First-principles data

optB88-vdW//r2SCAN+rVV10 predicts that the reaction [C5H6O2]H* + Ru(EtCp)(dmpd) → [C5H6O2]Ru(EtCp)* + Hdmpd (Ru(EtCp)(dmpd) = (2,4-dimethylpentadienyl)(ethylcyclopentadienyl)ruthenium) at a full inhibitor layer of acetylacetone (enol) (bound by Hacac → C5H7O2* + ½ H2; 2.5 per nm²), less one molecule per cell, on bare Ru(0001) (1.57 nm² cell) (remark: not checked against measurements) has a transition-state energy referenced to the reactants at infinite separation of 1.04 eV, a ΔE‡ (from the adsorbed state) of 2.21 eV, an E(adsorbed products) − E(separated reactants) of 0.11 eV and an E(separated products) − E(separated reactants) of 1.55 eV. ωB97M-V//r2SCAN+rVV10 predicts that the reaction O-H* + HfCp(NMe2)3 → O-Hf(C5H5)(NMe2)2* + HNMe2 (HfCp(NMe2)3 = (cyclopentadienyl)tris(dimethylamido)hafnium) at a full inhibitor layer of benzenethiol (bound by PhSH + OH* → C6H5S* + H2O; 4.2 per nm²), less one molecule per cell, on amorphous HfO2 film surface with an areal OH density of 6.7/nm² (lateral cell area: 1.19 nm²) (remark: not checked against measurements; a surface atom is drawn up, over an unknown barrier; from a constrained structure, not a true saddle; one patch of a glass that a learned potential made; the true top may be higher) has a transition-state energy referenced to the reactants at infinite separation of -0.23 eV, a ΔE‡ (from the adsorbed state) of 0.86 eV and an increase in TS energy caused by the inhibitor, relative to the uninhibited surface, each at its best site of 1.58 eV. HSE06-D3(BJ)//r2SCAN+rVV10 gives the reaction O-H* + Hf(NO3)4 → O-Hf(NO3)3* + HNO3 at a full inhibitor layer of (dimethylamino)trimethylsilane (bound by SiMe3(NMe2) + H* → SiC3H9* + C2H7N; 2.8 per nm²), less one molecule per cell, on amorphous SiO2 film surface with an areal OH density of 4.1/nm² (lateral cell area: 1.45 nm²) (remark: not checked against measurements; one patch of a glass that a learned potential made; the slab has a lower form) a transition-state energy referenced to the reactants at infinite separation of -0.46 eV, a ΔE‡ (from the adsorbed state) of 0.36 eV, an increase in TS energy caused by the inhibitor, relative to the uninhibited surface, each at its best site of -0.11 eV, an E(adsorbed products) − E(separated reactants) of -0.51 eV and an E(separated products) − E(separated reactants) of 0.17 eV. optB88-vdW//r2SCAN+rVV10 predicts that the reaction [C11H19O2]* + HfCp(NMe2)3 → NMe2* + [C11H19O2]Hf(C5H5)(NMe2)2* (HfCp(NMe2)3 = (cyclopentadienyl)tris(dimethylamido)hafnium) at a full inhibitor layer of 2,2,6,6-tetramethyl-3,5-heptanedione (enol) (bound by Hthd → C11H19O2* + ½ H2; 1.3 per nm²) on bare Cu(111) (1.48 nm² cell) (remark: not checked against measurements; from a constrained structure, not a true saddle; the top may be a constrained point on the way into the layer) has a transition-state energy referenced to the reactants at infinite separation of 0.43 eV and a ΔE‡ (from the adsorbed state) of 1.67 eV.